Computed values

Calculations on a neutral Se vacancy defect (next to 2 Au) in SrAuBiSe$_3$ [P2$_1$/m, #11] (24-atom supercell, elemental reference states) with HSE (remark: doubtful: it includes the strain energy of another functional's geometry) yield a formation energy of 1.1 eV.
With PET-OMat-S (machine-learned potential), we obtain for a neutral Ni-on-Pt antisite defect (next to 4 Fe, 4 Ni and 4 Pt) in Fe$_2$Pt$_3$Ni$_3$ [F222, #22] (32-atom supercell, elemental reference states) a formation energy of 0.2 eV.
With HSE, we obtain for a neutral Zr vacancy defect (site 1 of 2) in MgZr$_6$Sn [P-6m2, #187] (24-atom supercell, elemental reference states) (remark: doubtful: it includes the strain energy of another functional's geometry) a formation energy of 2.4 eV.
Calculations on a neutral O interstitial in CuI3 [P-1] (32-atom cell, Cu-rich) with GGA-PBEsol yield a formation energy of 0.2 eV.
With MACE-MPA-0 (machine-learned potential), we obtain for a neutral Al vacancy (site 2 of 4) in GaAl4P2As3 [Imm2] (30-atom cell, from the pure elements) a formation energy of 3.7 eV.
Calculations on a neutral C-on-N antisite defect in Ti$_8$C$_3$N$_2$ [C2/m, #12] (26-atom supercell, elemental reference states) with r²SCAN yield a formation energy of 1.9 eV.
With r²SCAN+SOC, we obtain for a neutral Zn-on-Y antisite in Y2AuZn7 [P-4m2] (30-atom cell, from the pure elements) (remark: doubtful: it includes the strain energy of another functional's geometry) a formation energy of 2.9 eV.
Calculations on a neutral Ca vacancy defect in CaAuAl [P31m, #157] (27-atom supercell, elemental reference states) with r²SCAN yield a formation energy of 2.4 eV.
Calculations on a neutral Li vacancy defect (next to 4 Li and 4 Mg) in Li$_2$MgSi [F-43m, #216] (64-atom supercell, elemental reference states) with DFT-LDA (remark: doubtful: it includes the strain energy of another functional's geometry) yield a formation energy of 0.1 eV.
Calculations on a neutral Ge vacancy (site 3 of 3) in La2Pt3InGe4 [P-4m2] (30-atom cell, from the pure elements) with r²SCAN yield a formation energy of 1.1 eV.
Calculations on a neutral In vacancy (site 3 of 3) in In5GaSb6 [P2] (24-atom cell, from the pure elements) with AM05 (remark: doubtful: it includes the strain energy of another functional's geometry) yield a formation energy of 2.4 eV.
With r²SCAN+rVV10, we obtain for a neutral Mo-on-Te antisite defect in ordered MoSe$_{1.5}$Te$_{0.5}$ [R3m, #160] (24-atom supercell, elemental reference states) a formation energy of 4.0 eV.
With GGA-PBEsol, we obtain for a neutral Y-on-Mg antisite defect (site 1 of 2) in Mg$_2$YBiO$_6$ [R3, #146] (40-atom supercell, elemental reference states) a formation energy of -2.0 eV.
With r²SCAN, we obtain for a neutral Cl vacancy defect (3-fold site) in RbCa$_2$Cl$_5$ [Immm, #71] (32-atom supercell, elemental reference states) a formation energy of 4.8 eV.
With HSE, we obtain for a neutral Mo vacancy in TiNbMo2N4 [P-6m2] (32-atom cell, from the pure elements) (remark: doubtful: it includes the strain energy of another functional's geometry) a formation energy of 2.2 eV.
With HSE, we obtain for a neutral Ge vacancy defect in HfGe$_3$Si$_2$N$_8$ [R3m, #160] (28-atom supercell, elemental reference states) (remark: doubtful: it includes the strain energy of another functional's geometry) a formation energy of 4.2 eV.